Crystal  Space group  Case  Method  Remark  Result
the Si adatom on Hf/Si-terminated FeB-type HfSi(110)  -  ideal cut  r2SCAN + transition-state theory with r2SCAN vibrations  this method missed its lab check on pure metals' adatoms; another, rearranged cut of this plane is lower; this ideal face wouldn't be stable in equilibrium  log10 of the defect's own diffusion coefficient in cm²/s at 300 °C (along [001]) -14.3
Si adatom on Ni/Si-terminated fluorite NiSi2(110)  -  surface reconstruction not considered  r2SCAN + transition-state theory with r2SCAN vibrations  this method missed its lab check on pure metals' adatoms; this ideal face wouldn't be stable in equilibrium  log10 of the defect's own diffusion coefficient in cm²/s at 300 °C (along [-110]) -8.8
W5Si3  I4/mcm, No. 140  tungsten self-interstitial (W_{i})  PBEsol + transition-state theory with r2SCAN vibrations  the same calculation in r2SCAN missed its lab check on diffusion in compounds; its lowest form is W on Si's site plus Si interstitial; a lower path may exist  log10 of the defect's own diffusion coefficient in cm²/s at 300 °C (along c) -22.6
Cu2Al3  P-3m1, No. 164  copper monovacancy (V_{Cu})  RPBE + transition-state theory with r2SCAN vibrations  the same calculation in r2SCAN missed its lab check on diffusion in compounds; a lower path may exist  log10 of the defect's own diffusion coefficient in cm²/s at 300 °C (along c) -13.1
AuAl2  Fm-3m, No. 225  Al_Au-V_Au pair  PBEsol + transition-state theory with r2SCAN vibrations  the same calculation in r2SCAN missed its lab check on diffusion in compounds  log10 of the defect's own diffusion coefficient in cm²/s at 300 °C -15.4
CoSi  P2_13, No. 198  cobalt monovacancy (V_{Co})  RPBE + transition-state theory with r2SCAN vibrations  the same calculation in r2SCAN missed its lab check on diffusion in compounds  log10 of the defect's own diffusion coefficient in cm²/s at 300 °C -27.2
Al3Ni  Pnma, No. 62  Al_Ni-V_Ni pair  PBEsol + transition-state theory with r2SCAN vibrations  the same calculation in r2SCAN missed its lab check on diffusion in compounds; a lower path may exist  log10 of the defect's own diffusion coefficient in cm²/s at 300 °C (along b) -20.1
Al adatom on an Os2Al3-type Ru2Al3(110) surface terminated by both Al and Ru atoms  -  surface reconstruction not considered  RPBE + transition-state theory with r2SCAN vibrations  the same calculation in r2SCAN missed its lab check on pure metals' adatoms; a lower path may exist; this ideal face wouldn't be stable in equilibrium; uses lower magnetic states in which it wasn't relaxed  log10 of the defect's own diffusion coefficient in cm²/s at 300 °C (across [-110]) -20.1
PdAl  P2_13, No. 198  palladium self-interstitial (Pd_{i})  PBEsol + transition-state theory with r2SCAN vibrations  the same calculation in r2SCAN missed its lab check on diffusion in compounds  log10 of the defect's own diffusion coefficient in cm²/s at 300 °C -8.6
Ti5Si3  P6_3/mcm, No. 193  Si_Ti-V_Ti pair  RPBE + transition-state theory with r2SCAN vibrations  the same calculation in r2SCAN missed its lab check on diffusion in compounds; a lower path may exist; uses lower magnetic states in which it wasn't relaxed  log10 of the defect's own diffusion coefficient in cm²/s at 300 °C (in the basal plane) -24.4
the Si vacancy on Si/Zr-terminated CrB-type ZrSi(001)  -  ideal cut  PBEsol + transition-state theory with r2SCAN vibrations  the same calculation in r2SCAN missed its lab check on pure metals' adatoms; may depend on the cell's size; this ideal face wouldn't be stable in equilibrium  log10 of the defect's own diffusion coefficient in cm²/s at 300 °C (across [100]) -26.2; log10 of the surface mass-transport diffusivity δD in cm³/s at 100 °C (across [100], stoichiometric crystal) -70.9; log10 of the surface mass-transport diffusivity δD in cm³/s at 300 °C (across [100], stoichiometric crystal) -48.8; log10 of the surface mass-transport diffusivity δD in cm³/s at 400 °C (across [100], stoichiometric crystal) -42.7
LiAl  Fd-3m, No. 227  V_Li–V_Al complex  PBEsol + transition-state theory with r2SCAN vibrations  the same calculation in r2SCAN missed its lab check on diffusion in compounds; its lowest form is 2 × Li vacancy plus Li on Al's site; a lower path may exist  log10 of the defect's own diffusion coefficient in cm²/s at 300 °C -11.8
adsorbed Cu atom on fcc-Cu(110)  -  surface reconstruction not considered  RPBE + transition-state theory with r2SCAN vibrations  the same calculation in r2SCAN missed its lab check  log10 of the defect's own diffusion coefficient in cm²/s at 300 °C (across [-110]) -4.6; log10 of the surface mass-transport diffusivity δD in cm³/s at 100 °C (across [-110]) -17.6; log10 of the surface mass-transport diffusivity δD in cm³/s at 300 °C (across [-110]) -14.7; log10 of the surface mass-transport diffusivity δD in cm³/s at 400 °C (across [-110]) -13.9
Cu3Al  Pmmn  Al on Cu's site paired with one Cu vacancy, with the a axis shorter than b  PBEsol + transition-state theory with r2SCAN vibrations  the same calculation in r2SCAN missed its lab check on diffusion in compounds; a lower path may exist  log10 of the defect's own diffusion coefficient in cm²/s at 300 °C (along b) -9.8
Ta atom adsorbed on the Si/Ta-terminated (11-20) surface of C40 TaSi2  -  unreconstructed surface, lowest-energy termination  r2SCAN + transition-state theory with r2SCAN vibrations  this method missed its lab check on pure metals' adatoms; a lower path may exist; uses lower magnetic states in which it wasn't relaxed; this ideal face wouldn't be stable in equilibrium  log10 of the defect's own diffusion coefficient in cm²/s at 300 °C (across [001]) -29.1; log10 of the surface mass-transport diffusivity δD in cm³/s at 100 °C (across [001], stoichiometric crystal) -64.4; log10 of the surface mass-transport diffusivity δD in cm³/s at 300 °C (across [001], stoichiometric crystal) -45.0; log10 of the surface mass-transport diffusivity δD in cm³/s at 400 °C (across [001], stoichiometric crystal) -39.6
Zr3Al  Pm-3m, No. 221  Al_Zr-V_Zr pair  RPBE + transition-state theory with r2SCAN vibrations  the same calculation in r2SCAN missed its lab check on diffusion in compounds  log10 of the defect's own diffusion coefficient in cm²/s at 300 °C -10.9
Ru  P6_3/mmc, No. 194  Ru di-vacancy  PBEsol + transition-state theory with r2SCAN vibrations  the same calculation in r2SCAN missed its lab check on diffusion in compounds, but not in pure metals  log10 of the defect's own diffusion coefficient in cm²/s at 300 °C (along c) -13.8
PdSi  Pnma  Si vacancy  PBEsol + transition-state theory with r2SCAN vibrations  the same calculation in r2SCAN missed its lab check on diffusion in compounds  log10 of the defect's own diffusion coefficient in cm²/s at 300 °C (along b) -10.4
Ru2Si  Pnma, No. 62  silicon self-interstitial (Si_{i})  PBEsol + transition-state theory with r2SCAN vibrations  the same calculation in r2SCAN missed its lab check on diffusion in compounds; a lower path may exist  log10 of the defect's own diffusion coefficient in cm²/s at 300 °C (along b) -9.8
CaSi2  R-3m  Ca vacancy  r2SCAN + transition-state theory with r2SCAN vibrations  this method missed its lab check on diffusion in compounds  log10 of the defect's own diffusion coefficient in cm²/s at 300 °C (in the basal plane) -12.1
Al8Mo3  C2/m, No. 12  V_Al–V_Mo complex, unit cell angle β = 101°  RPBE + transition-state theory with r2SCAN vibrations  the same calculation in r2SCAN missed its lab check on diffusion in compounds; a lower path may exist; uses lower magnetic states in which it wasn't relaxed; the path runs obliquely to this direction  log10 of the defect's own diffusion coefficient in cm²/s at 300 °C (along a) -31.3
W adatom on W(110) (bcc)  -  surface reconstruction not considered  RPBE + transition-state theory with r2SCAN vibrations  the same calculation in r2SCAN missed its lab check  log10 of the defect's own diffusion coefficient in cm²/s at 300 °C (across [001]) -10.7; log10 of the surface mass-transport diffusivity δD in cm³/s at 100 °C (across [001]) -37.6; log10 of the surface mass-transport diffusivity δD in cm³/s at 300 °C (across [001]) -27.9; log10 of the surface mass-transport diffusivity δD in cm³/s at 400 °C (across [001]) -25.3
ScSi  Cmcm, No. 63  scandium self-interstitial (Sc_{i})  RPBE + transition-state theory with r2SCAN vibrations  the same calculation in r2SCAN missed its lab check on diffusion in compounds  log10 of the defect's own diffusion coefficient in cm²/s at 300 °C (along c) -8.8
Al3Lu  Pm-3m, No. 221  aluminum self-interstitial (Al_{i})  r2SCAN + transition-state theory with r2SCAN vibrations  this method missed its lab check on diffusion in compounds; the barrier is too low for transition-state theory  log10 of the defect's own diffusion coefficient in cm²/s at 300 °C -4.0
AuAl  P2_1/m, No. 11  Al_Au-V_Au pair, unit cell angle β = 92°  r2SCAN + transition-state theory with r2SCAN vibrations  this method missed its lab check on diffusion in compounds; a lower path may exist  log10 of the defect's own diffusion coefficient in cm²/s at 300 °C (along b) -10.2
Rh2Si  Pnma, No. 62  Si_Rh-V_Rh pair  r2SCAN + transition-state theory with r2SCAN vibrations  this method missed its lab check on diffusion in compounds  log10 of the defect's own diffusion coefficient in cm²/s at 300 °C (along c) -12.0
V_Ni at the Si-terminated (101) surface of MnP-type NiSi  -  surface atoms displaced to the lowest-energy structure found in the as-cut cell  RPBE + transition-state theory with r2SCAN vibrations  the same calculation in r2SCAN missed its lab check on pure metals' adatoms; a lower path may exist; may depend on the cell's size; this form of the face wouldn't be stable in equilibrium  log10 of the defect's own diffusion coefficient in cm²/s at 300 °C (across [010]) -17.5
the Pd adatom on Pd/Si-terminated Fe2P-type Pd2Si(10-10)  -  ideal cut, lowest-energy termination  r2SCAN + transition-state theory with r2SCAN vibrations  this method missed its lab check on pure metals' adatoms; the vibrations may not be converged with the k-points; a lower path may exist; the crystal distorts easily, so it may depend on the cell; may be far off, as the crystal is nearly unstable  log10 of the defect's own diffusion coefficient in cm²/s at 300 °C (across [001]) -17.6; log10 of the surface mass-transport diffusivity δD in cm³/s at 100 °C (across [001], stoichiometric crystal) -37.5; log10 of the surface mass-transport diffusivity δD in cm³/s at 300 °C (across [001], stoichiometric crystal) -27.9; log10 of the surface mass-transport diffusivity δD in cm³/s at 400 °C (across [001], stoichiometric crystal) -25.2
Y adatom on Al-terminated D019 Al3Y(10-11)  -  unreconstructed surface, lowest-energy termination  RPBE + transition-state theory with r2SCAN vibrations  the same calculation in r2SCAN missed its lab check on pure metals' adatoms; its lowest form is Y on Al's site plus Al adatom; this ideal face wouldn't be stable in equilibrium  log10 of the defect's own diffusion coefficient in cm²/s at 300 °C (along [010]) -7.8; log10 of the surface mass-transport diffusivity δD in cm³/s at 100 °C (along [010], stoichiometric crystal) -34.5; log10 of the surface mass-transport diffusivity δD in cm³/s at 300 °C (along [010], stoichiometric crystal) -25.3; log10 of the surface mass-transport diffusivity δD in cm³/s at 400 °C (along [010], stoichiometric crystal) -22.8
Al2Sc  Fd-3m  Sc on Al's site paired with one Al vacancy  PBEsol + transition-state theory with r2SCAN vibrations  the same calculation in r2SCAN missed its lab check on diffusion in compounds  log10 of the defect's own diffusion coefficient in cm²/s at 300 °C -11.2
Pt2Si  I4/mmm  Si on Pt's site paired with one Pt vacancy  RPBE + transition-state theory with r2SCAN vibrations  the same calculation in r2SCAN missed its lab check on diffusion in compounds; a lower path may exist  log10 of the defect's own diffusion coefficient in cm²/s at 300 °C (in the basal plane) -9.4
vacant Si site on the Si-terminated (021) facet of HfSi2 in the C49 structure  -  surface reconstruction not considered  r2SCAN + transition-state theory with r2SCAN vibrations  this method missed its lab check on pure metals' adatoms; another, rearranged cut of this plane is lower; this ideal face wouldn't be stable in equilibrium  log10 of the defect's own diffusion coefficient in cm²/s at 300 °C (across [100]) -16.6; log10 of the surface mass-transport diffusivity δD in cm³/s at 100 °C (across [100], stoichiometric crystal) -40.6; log10 of the surface mass-transport diffusivity δD in cm³/s at 300 °C (across [100], stoichiometric crystal) -29.8; log10 of the surface mass-transport diffusivity δD in cm³/s at 400 °C (across [100], stoichiometric crystal) -26.8